Sn(OH)₃–OGa(OH)₂(H₂O) cluster model of an oxide of In, Ga, Zn or Sn (cf. IGZO, ITO) with its Sn–O bond cleaved by HF₂⁻ in aqueous solution, 3 additional explicit water molecules, 1 M etchant, pathway in which the metal first binds the incoming group | PBE0-D3(BJ)/SMD//B3LYP-D4 (remark: this method missed its lab check; the change with temperature is unreliable; the metal has fewer neighbors than in many solids, so may react far more easily than its film; the metal may hold too few waters; ωB97M-V's barriers on metals are below measured ones; forms with a further bridge, which can be much lower, were left out) | log10 k (Eyring, per bond, k in s⁻¹, 80 °C, 1 M etchant) 7.9
reaction of HF with In(NH₂)₂(NH₃)–NHIn(NH₂)₂(NH₃) (model compound for InN) that cleaves the In–N linkage in aqueous solution, 3 additional explicit water molecules, 1 M etchant, pathway in which the metal first binds the incoming group | LC-ωPBE-D3(BJ)/SMD//B3LYP-D4 (remark: this method missed its lab check; the change with temperature is unreliable; the metal has fewer neighbors than in many solids, so may react far more easily than its film; the metal may hold too few waters; ωB97M-V's barriers on metals are below measured ones; forms with a further bridge, which can be much lower, were left out) | log10 k (Eyring, per bond, k in s⁻¹, 80 °C, 1 M etchant) 5.0
the aqueous cleavage of the Si-N bond of Si(OSiH3)2(NH2)-NHSiH3 (a cluster model of silicon oxynitride) by OH⁻ with N(CH3)4⁺, 3 further explicit waters, etchant at 1 mol/L, its parts already together, associative path | PBE0-D3(BJ)/SMD//B3LYP-D4 (remark: this method missed its lab check; the change with temperature is unreliable; probably overstates the barrier, as another protonated group would leave first; ωB97M-V's Si-N barriers are far below those from measured etch rates) | decadic logarithm of the Eyring–Polanyi rate per bond in s⁻¹ at 80 °C with the pre-formed etchant complex at 1 mol dm⁻³ 4.2
Si–H hydrolysis step for Si(SiH₃)₂F-H in water, facilitated by NH₃ (silicon cluster model), extra explicit waters: 3, etchant: 1 M, mechanism: associative | LC-ωPBE-D3(BJ)/SMD//B3LYP-D4 (remark: this method missed its lab check; the change with temperature is unreliable) | log10 k (Eyring, per bond, k in s⁻¹, 80 °C, 1 M etchant) 3.3
wet chemical oxidation of the Si-Ge bond in SiGe (cluster model Si(GeH₃)(OH)₂-GeH₃) by aqueous H₂O₂, cluster-continuum, 1 added explicit waters, etchant at 1 M, stepwise oxidative path | r²SCAN-D4/SMD//B3LYP-D4 (remark: this method missed its lab check; the change with temperature is unreliable; ωB97M-V's barriers for Ge and SiGe are far above those from measured etch rates) | log10 k (Eyring, per bond, k in s⁻¹, 80 °C, 1 M etchant) -1.1
cleavage of the Si–Si bond in the Si cluster model SiH₂(OH)-SiH₃ by aqueous NH₂O⁻, extra explicit waters: 3, etchant: 1 M, mechanism: associative | ωB97M-V/C-PCM//B3LYP-D4 (remark: this method missed its lab check; the change with temperature is unreliable) | log10 k (Eyring, per bond, k in s⁻¹, 80 °C, 1 M etchant) 8.2
rupture of the Si–N bond of Si(NH₂)(OH)₂-N(SiH₃)₂ (a molecular model of silicon nitride) by the OH⁻ anion together with the N(CH₃)₄⁺ cation in water, associative route in 1 M pre-associated etchant with 3 extra explicit solvent waters | PBE0-D3(BJ)/SMD//B3LYP-D4 (remark: this method missed its lab check; the change with temperature is unreliable; ωB97M-V's Si-N barriers are far below those from measured etch rates) | decadic logarithm of the Eyring–Polanyi rate per bond in s⁻¹ at 80 °C with the pre-formed etchant complex at 1 mol dm⁻³ 3.0
Si-Ge bond oxidation in an aqueous medium with HO₂⁻ as the oxidant (SiGe represented by a Si(GeH₃)(OH)₂-GeH₃ cluster), 2 extra explicit H2O, [etchant] = 1 M, multistep oxidation pathway | PBE0-D3(BJ)/SMD//B3LYP-D4 (remark: this method missed its lab check; the change with temperature is unreliable; rough, as its top isn't a saddle; ωB97M-V's barriers for Ge and SiGe are far above those from measured etch rates) | log10 k (Eyring, per bond, k in s⁻¹, 80 °C, 1 M etchant) 7.5
reaction of H₃PO₄ with TaO(OH)₂–OTaO(OH)₂ (model compound for Ta₂O₅) that cleaves the Ta–O linkage in aqueous solution, 4 additional explicit water molecules, 1 M etchant, pathway in which the metal first binds the incoming group | PBE0-D3(BJ)/SMD//B3LYP-D4 (remark: this method missed its lab check; the change with temperature is unreliable; the metal has fewer neighbors than in many solids, so may react far more easily than its film; the metal may hold too few waters; ωB97M-V's barriers on metals are below measured ones; forms with a further bridge, which can be much lower, were left out) | log10 k (Eyring, per bond, k in s⁻¹, 80 °C, 1 M etchant) 4.4 | log10 k (Eyring, per bond, k in s⁻¹, 160 °C, 1 M etchant) 5.8
breaking of the Sn-O bond in a cluster model of SnO, Sn(OH)-OSnOH, by HF with H₃O⁺ participation in the aqueous phase, explicit solvation by 3 extra waters, 1 molar etchant in preassociated form, bond from metal to entering group formed first | r²SCAN-D4/SMD//B3LYP-D4 (remark: this method missed its lab check; the change with temperature is unreliable; rough, as its top isn't a saddle; the metal has fewer neighbors than in many solids, so may react far more easily than its film; the metal may hold too few waters; ωB97M-V's barriers on metals are below measured ones; forms with a further bridge, which can be much lower, were left out) | decadic logarithm of the Eyring–Polanyi rate per bond in s⁻¹ at 80 °C with the pre-formed etchant complex at 1 mol dm⁻³ 7.3
Al–O bond-breaking reaction between the Al silicate model cluster [Al(OH)₃-OSi(OH)₃]⁻ and HF₂⁻ in aqueous medium, 3 additional explicit water molecules, 1 M etchant, pathway in which the metal first binds the incoming group | LC-ωPBE-D3(BJ)/SMD//B3LYP-D4 (remark: this method missed its lab check; the change with temperature is unreliable; continuum solvation is poor at so high a charge; the metal has fewer neighbors than in many solids, so may react far more easily than its film; the metal may hold too few waters; ωB97M-V's barriers on metals are below measured ones; forms with a further bridge, which can be much lower, were left out) | log10 k (Eyring, per bond, k in s⁻¹, 80 °C, 1 M etchant) 5.8
aqueous oxidation of the Si-H bond in SiH₃-H by H₂O₂ with HF, +3 explicit H2O, [preassociated etchant] = 1 M, one-step oxidation | DLPNO-CCSD(T)/CBS//B3LYP-D4 plus ωB97M-V/SMD solvation (remark: this method missed its lab check; the change with temperature is unreliable) | decadic logarithm of the Eyring–Polanyi rate per bond in s⁻¹ at 80 °C with the pre-formed etchant complex at 1 mol dm⁻³ -9.3
reaction of H₃PO₄ with SnF₃–OSn(OH)₃ (model compound for SnO₂) that cleaves the Sn–O linkage in aqueous solution, 3 additional explicit water molecules, 1 M etchant, pathway in which the metal first binds the incoming group | r²SCAN-D4/SMD//B3LYP-D4 (remark: this method missed its lab check; the change with temperature is unreliable; rough, as its top isn't a saddle; the metal has fewer neighbors than in many solids, so may react far more easily than its film; the metal may hold too few waters; ωB97M-V's barriers on metals are below measured ones; forms with a further bridge, which can be much lower, were left out) | log10 k (Eyring, per bond, k in s⁻¹, 80 °C, 1 M etchant) 2.5 | log10 k (Eyring, per bond, k in s⁻¹, 160 °C, 1 M etchant) 4.3
aqueous cleavage of the Si-O bond of Si(C(CH3)3)(CH3)2-OSiH3 (a cluster model of a silylated oxide or low-k film) by HF2⁻, 3 extra explicit H2O, [etchant] = 1 M, direct route, no adduct | LC-ωPBE-D3(BJ)/SMD//B3LYP-D4 (remark: this method missed its lab check; the change with temperature is unreliable) | log10 k (Eyring, per bond, k in s⁻¹, 80 °C, 1 M etchant) -4.4
reaction of F⁻ with SiF₃-SiF₃ in water breaking the Si-Si bond (cluster model of Si), extra explicit waters: 3, etchant: 1 M, mechanism: associative | r²SCAN-D4/SMD//B3LYP-D4 (remark: this method missed its lab check; the change with temperature is unreliable) | log10 k (Eyring, per bond, k in s⁻¹, 80 °C, 1 M etchant) 4.8
Si–O bond-breaking reaction in the etching of SiO₂ by aqueous HF₂⁻ with NH₄⁺, modeled by the Si(OSiH₃)(OH)F-OSiH₃ cluster, associative route in 1 M pre-associated etchant with 3 extra explicit solvent waters | r²SCAN-D4/SMD//B3LYP-D4 (remark: this method missed its lab check; the change with temperature is unreliable) | decadic logarithm of the Eyring–Polanyi rate per bond in s⁻¹ at 80 °C with the pre-formed etchant complex at 1 mol dm⁻³ 6.0
cleavage by aqueous H₃PO₄ of the Ti–N bond in a TiF₃-NH₂ cluster modeling the oxidized surface of titanium nitride, 3 additional explicit water molecules, 1 M etchant, pathway in which the metal first binds the incoming group | r²SCAN-D4/SMD//B3LYP-D4 (remark: this method missed its lab check; the change with temperature is unreliable; the metal has fewer neighbors than in many solids, so may react far more easily than its film; the metal may hold too few waters; ωB97M-V's barriers on metals are below measured ones) | log10 k (Eyring, per bond, k in s⁻¹, 80 °C, 1 M etchant) 6.7 | log10 k (Eyring, per bond, k in s⁻¹, 160 °C, 1 M etchant) 7.8
the aqueous cleavage of the Zr-N bond of ZrF3-NHZr(OH)3 (a cluster model of the oxidised surface of a nitride of Zr) by H2O2 (keeping its O-O bond), 3 further explicit waters, etchant at 1 mol/L, a path on which the metal first binds the new group | LC-ωPBE-D3(BJ)/SMD//B3LYP-D4 (remark: this method missed its lab check; the change with temperature is unreliable; the metal has fewer neighbors than in many solids, so may react far more easily than its film; the metal may hold too few waters; ωB97M-V's barriers on metals are below measured ones; forms with a further bridge, which can be much lower, were left out) | log10 k (Eyring, per bond, k in s⁻¹, 80 °C, 1 M etchant) 2.6
the aqueous cleavage of the Si-H bond of SiF3-H by water (helped by NH3), 3 further explicit waters, etchant at 1 mol/L, associative path | DLPNO-CCSD(T)/CBS//B3LYP-D4 plus ωB97M-V/SMD solvation (remark: this method missed its lab check; the change with temperature is unreliable) | log10 k (Eyring, per bond, k in s⁻¹, 80 °C, 1 M etchant) -2.7
the aqueous cleavage of the Si-Br bond of Si(SiH3)3-Br (a cluster model of silicon after a halogen's etch) by HF, 4 further explicit waters, etchant at 1 mol/L, associative path | r²SCAN-D4/SMD//B3LYP-D4 (remark: this method missed its lab check; the change with temperature is unreliable; rough, as its top isn't a saddle) | log10 k (Eyring, per bond, k in s⁻¹, 80 °C, 1 M etchant) 6.5
H₃PO₄-promoted hydrolytic Ge-H bond rupture in the GeH₂(SiH₃)-H cluster of SiGe in water, 3 extra explicit H2O, [etchant] = 1 M, direct route, no adduct | ωB97M-V/C-PCM//B3LYP-D4 (remark: this method missed its lab check; the change with temperature is unreliable; ωB97M-V's barriers for Ge and SiGe are far above those from measured etch rates) | log10 k (Eyring, per bond, k in s⁻¹, 80 °C, 1 M etchant) -13.6 | log10 k (Eyring, per bond, k in s⁻¹, 160 °C, 1 M etchant) -10.4
aqueous cleavage of the Si-N bond of SiCl(OH)2-NHSiH3 (a cluster model of nitride with leftover Cl) by F⁻, extra explicit waters: 3, etchant: 1 M, mechanism: associative | DLPNO-CCSD(T)/CBS//B3LYP-D4 plus ωB97M-V/SMD solvation (remark: this method missed its lab check; ωB97M-V's Si-N barriers are far below those from measured etch rates) | log10 k (Eyring, per bond, k in s⁻¹, 25 °C, 1 M etchant) -2.1
reaction of the OH⁻ anion with Si(GeH₃)(OH)₂–GeH₃ (model compound for SiGe) that cleaves the Si–Ge linkage in water, no extra explicit H2O, [etchant] = 1 M, associative mechanism | ωB97M-V/C-PCM//B3LYP-D4 (remark: this method missed its lab check; the change with temperature is unreliable; with so few waters the barrier may be far off; ωB97M-V's barriers for Ge and SiGe are far above those from measured etch rates) | log10 k (Eyring, per bond, k in s⁻¹, 80 °C, 1 M etchant) 5.4
Si–Si bond-breaking reaction between HF₂⁻ and SiF₃-Si(SiH₃)(GeH₃)₂, a cluster model for SiGe, in water, extra explicit waters: 3, etchant: 1 M, mechanism: associative | PBE0-D3(BJ)/SMD//B3LYP-D4 (remark: this method missed its lab check; the change with temperature is unreliable; a lower path may exist) | log10 k (Eyring, per bond, k in s⁻¹, 80 °C, 1 M etchant) 6.5
neutral Si–N hydrolysis of SiF₃-NHSiH₃ (Si3N4 cluster model) in water, no extra explicit H2O, [etchant] = 1 M, associative mechanism | r²SCAN-D4/SMD//B3LYP-D4 (remark: this method missed its lab check; the change with temperature is unreliable; ωB97M-V's Si-N barriers are far below those from measured etch rates) | log10 of the per-bond transition state theory rate in s⁻¹ at 80 °C in pure H2O -1.7 | log10 of the per-bond transition state theory rate in s⁻¹ at 160 °C in pure H2O 0.1
breaking of the In-N bond in a cluster model of InN, InF₂(H₂O)-NHIn(OH)₂(H₂O), by HF with H₃O⁺ participation in the aqueous phase, explicit solvation by 3 extra waters, 1 molar etchant in preassociated form, bond from metal to entering group formed first | ωB97M-V/C-PCM//B3LYP-D4 (remark: this method missed its lab check; the change with temperature is unreliable; the metal has fewer neighbors than in many solids, so may react far more easily than its film; the metal may hold too few waters; ωB97M-V's barriers on metals are below measured ones; forms with a further bridge, which can be much lower, were left out) | decadic logarithm of the Eyring–Polanyi rate per bond in s⁻¹ at 80 °C with the pre-formed etchant complex at 1 mol dm⁻³ -0.4
aqueous cleavage of the Si-H bond of SiH2(NH2)-H (a cluster model of hydrogen-rich nitride or polysilazane) by F⁻, extra explicit waters: 3, etchant: 1 M, mechanism: associative | LC-ωPBE-D3(BJ)/SMD//B3LYP-D4 (remark: this method missed its lab check; the change with temperature is unreliable) | log10 k (Eyring, per bond, k in s⁻¹, 80 °C, 1 M etchant) 0.8
wet chemical oxidation of the Si-Si bond of Si(SiH₃)(OH)₂-SiH₃ (Si cluster model) with aqueous H₂SO₅, +3 explicit H2O, [preassociated etchant] = 1 M, one-step oxidation | PBE0-D3(BJ)/SMD//B3LYP-D4 (remark: this method missed its lab check; the change with temperature is unreliable) | decadic logarithm of the Eyring–Polanyi rate per bond in s⁻¹ at 80 °C with the pre-formed etchant complex at 1 mol dm⁻³ -1.5 | decadic logarithm of the Eyring–Polanyi rate per bond in s⁻¹ at 130 °C with the pre-formed etchant complex at 1 mol dm⁻³ -0.9
the aqueous cleavage of the Ge-Se bond of GeH2(OH)-SeGeH3 (a cluster model of GeSe) by HBr, 3 further explicit waters, etchant at 1 mol/L, its parts already together, direct path with no adduct | ωB97M-V/C-PCM//B3LYP-D4 (remark: this method missed its lab check; the change with temperature is unreliable; the vibrations don't confirm a saddle) | decadic logarithm of the Eyring–Polanyi rate per bond in s⁻¹ at 80 °C with the pre-formed etchant complex at 1 mol dm⁻³ -0.2
the aqueous cleavage of the Si-N bond of Si(NH2)3-N(SiH3)2 (a cluster model of silicon nitride) by water (helped by H2PO4⁻), 3 further explicit waters, etchant at 1 mol/L, associative path | r²SCAN-D4/SMD//B3LYP-D4 (remark: this method missed its lab check; the change with temperature is unreliable; another of the molecules may react from a side branch more easily; a lower path may exist; ωB97M-V's Si-N barriers are far below those from measured etch rates) | log10 k (Eyring, per bond, k in s⁻¹, 80 °C, 1 M etchant) 4.7 | log10 k (Eyring, per bond, k in s⁻¹, 160 °C, 1 M etchant) 4.4
cleavage of the Si–Si bond in the Si cluster model Si(SiH₃)(OH)₂-SiH₃ by aqueous OH⁻, no extra explicit H2O, [etchant] = 1 M, associative mechanism | PBE0-D3(BJ)/SMD//B3LYP-D4 (remark: this method missed its lab check; the change with temperature is unreliable; with so few waters the barrier may be far off) | log10 k (Eyring, per bond, k in s⁻¹, 80 °C, 1 M etchant) 4.0
NH₃-mediated hydrolytic cleavage of the Si–Si bond of the silicon model cluster SiH(SiH₃)(OH)-SiH₃ in water, extra explicit waters: 3, etchant: 1 M, mechanism: associative | PBE0-D3(BJ)/SMD//B3LYP-D4 (remark: this method missed its lab check; the change with temperature is unreliable) | log10 k (Eyring, per bond, k in s⁻¹, 80 °C, 1 M etchant) 3.4